Computed values

When a regular Si atom (as a self-trapping site) near the interface of SiO2 on Si3N4 (at a depth of 5.4 Å in amorphous Si3N4 from interface 1, 4-fold coordinated by N) is calculated with HSE06 (remark: one site in one model; the glass itself may hold the carrier; the carrier is trapped on other atoms nearby; not converged with the cell's size; this method missed its lab check; includes rebonding), the vertical defect level above the valence band edge of amorphous Si3N4, charge state -2 to -1 is 2.67 eV, the energy gained by relaxing the defect in charge state -1 from the geometry of charge state -2 is 1.36 eV and the mass-weighted atomic displacement on charge capture or emission, ΔQ (-1/-2) is 3.5 amu^½ Å.